| Crystal | Space group | Case | Theory | Remark | Result | measured |
|---|---|---|---|---|---|---|
| Cr3Ta8O24 | #25 | - | r²SCAN+U | - | elastic shear modulus 94 GPa; elastic modulus (E) 243 GPa | - |
| AgGeSiP3 | #8 | - | r²SCAN+rVV10 | - | elastic shear modulus 41 GPa; elastic modulus (E) 107 GPa | - |
| Ba8Ta7O24 | #156 | - | r2SCAN | - | transport spin polarization (negative if minority spins dominate) 0.00 %; minimum plasma frequency over all directions 0.04 eV; intraband plasma frequency maximised over crystal directions 1.37 eV; resistivity–MFP product 108.7 10⁻¹⁶ Ω m²; ρλ along the best axis 72.6 10⁻¹⁶ Ω m²; Fermi velocity (RMS average) 2.49 10⁵ m/s | - |
| majindeite (Mg2Mo3O8) | - | - | r²SCAN+U | - | magnetic moment per atom 0.0 μB/atom | - |
| BaZnOS | #63 | - | r2SCAN | - | magnetic moment per atom 0.0 μB/atom | - |
| Y5Au2Si2 | #64 | - | a learned potential, harmonic, on a structure that the potential relaxed and DFT didn't | - | lowest zone-center optical phonon frequency (MLIP, imaginary shown as negative) 46 1/cm; ML-potential frequency of the top Gamma-point phonon excluding the LO shift 301 1/cm; lowest cell-doubling zone-boundary phonon frequency (MLIP, imaginary modes shown as negative) -12 1/cm; frequency of the most unstable phonon mode with a machine-learned interatomic potential (negative, or 0 if all modes are stable) -12 1/cm; maximum phonon frequency (machine-learning potential) 302 1/cm | - |
| Er3Ni2Ga4 | #12 | - | r2SCAN | - | volume per atom 18 Å³/atom | - |
| CrV(P2O7)2 | #1 | - | r²SCAN+U | the crystal is unstable | energy liberated by reaction with solid H2O 0.88 eV per molecule | - |
| Ag2ZnIn2S5 | #8 | - | r²SCAN+rVV10 | - | κL along a at 300 K (BTE, r2SCAN) 0.93 W m-1 K-1; b-axis κl at T = 300 K obtained by solving the BTE with the r²SCAN functional 1.69 W m-1 K-1; lattice contribution to the c-axis thermal conductivity at 300 K from Boltzmann transport theory at the r2SCAN level 0.81 W m-1 K-1; κ-weighted median phonon MFP (r2SCAN, BTE, 300 K) 9.5 nm; isotopically pure average lattice thermal conductivity at 300 K (r2SCAN, BTE) 1.16 W m-1 K-1; Γ_4ph/Γ_total of heat-carrying phonons at 300 K (r2SCAN, BTE) 31.7 % | - |
| In7GeIrO8 | #216 | - | HSE06 | - | calculated minimum direct band gap 1.47 eV | - |
| Y2Se | Cmcm | (130) surface | r2SCAN | - | surface energy 0.8 J/m^2 | - |
| AgSn4Se8 | #166 | - | the bands' velocities (r²SCAN, with PBEsol's spin-orbit correction) | - | ħω_p (r²SCAN) 2.56 eV | - |
| Si2BP | #122 | - | r2SCAN | - | theoretical density 2.67 g/cm3; decomposition energy ΔEd (compound minus competing phases) 38 meV per atom; cohesive energy 4.93 eV atom⁻¹ | - |
| Zn3Mo2O9 | #11 | - | r²SCANh | - | calculated bandgap energy 4.2 eV | - |
| Fe2Zn | #139 | (103) slab | r²SCAN+rVV10 | - | WF 4.8 eV | - |
| V3N2 | #167 | - | r2SCAN | - | theoretical density 6.18 g/cm3; decomposition energy ΔEd (compound minus competing phases) 47 meV per atom; cohesive energy 5.87 eV atom⁻¹; electronic DOS g(EF) 0.70 per eV per atom | - |
| MnSnF6 | R-3 | temperature: 300 | Boltzmann equation in the hybrid HSE06 | - | mean ratio of phonon linewidth to phonon frequency at 300 K from the Boltzmann equation with HSE06 force constants 5.77 %; coherence fraction κC/κL at 300 K (HSE06, BTE) 24.32 % | - |
| La4Al3O10 | I4/mmm | - | r²SCAN, for the best-conducting or the mean polarisation | - | photon energy at which the interband ε2 reaches 1 for the best-conducting or the mean polarization 0.78 eV; lowest plasmon energy for the electric field along the most conductive direction or averaged over directions 0.71 eV | - |
| Ca3Re4Ge4 | #217 | - | r2SCAN | - | max. atomic moment 0.35 μB; saturation magnetization 0.00 T; absolute value of the spin polarization at EF 0.00 %; ferromagnetic stabilization energy relative to the lowest competing magnetic order -9 meV per magnetic atom | - |
| Mn4Fe3Al | #69 | (133) slab | r2SCAN | - | surface energy 2.0 J/m^2 | - |
| Heusler Ni2TiAl | - | - | r2SCAN | - | theoretical density 6.39 g/cm3; cohesive energy 5.03 eV atom⁻¹; electronic DOS g(EF) 0.831 per eV per atom | density = 6.38 g/cm³ (DO3) |
| GeAs4O12 | #60 | - | HSEsol | - | E_form -1.2 eV atom⁻¹ | - |
| Y2CTe | #194 | - | Boltzmann equation in r²SCAN | - | coherence fraction κC/(κP + κC) at 300 K from r2SCAN BTE calculations 3.00 %; mean fractional phonon linewidth ⟨Γ/ω⟩ at T = 300 K from r²SCAN 2.4 % | - |
| scheelite-type NaTcO4 | #88 | temperature: 300, mass of: Na, mass: 107.9 | Boltzmann equation in r²SCAN, with Na's mass set to 107.9 | - | off-diagonal share of the phonon thermal conductivity at 300 K from r2SCAN Boltzmann transport with one atomic species assigned a different mass 27.08 %; four-phonon scattering fraction for heat-carrying modes at 300 K from the Boltzmann transport equation with r2SCAN and an altered atomic mass for one element 28.6 %; phonon mean free path at 50% cumulative lattice thermal conductivity at 300 K (BTE, r2SCAN, one element's mass changed) 1.8 nm; κL along a at 300 K (BTE, r2SCAN, one element's mass modified) 0.84 W m-1 K-1; b-direction κph at 300 K from the Peierls–Boltzmann equation at the r²SCAN level, with one element assigned a different atomic mass 0.84 W m-1 K-1; lattice thermal conductivity along the c axis at 300 K (BTE, r2SCAN, one element's mass modified) 0.72 W m-1 K-1 | - |